Simulation summary

Q: What does r2SCAN meta-GGA give for a Zn atom (bonded to 5 O; 3.82 Å from the defect) at an O vacancy (charge 0; the missing O was bonded to 2 In and 1 Ga; nearest metals In at 1.5 Å, Ga at 1.7 Å, In at 2.5 Å, Zn at 3.2 Å and In at 3.5 Å) in a-InGaZnO4 (low density, 5.53 g/cc) (remark: not checked against measurements; a learned potential made the glass; with the core hole its sign may differ)?
A: The initial-state Zn 1s binding-energy shift (relative to its element's mean in the defect-free film) is -0.20 eV and the initial-state Zn 1s binding-energy shift (relative to the same atom without the defect) is -0.02 eV.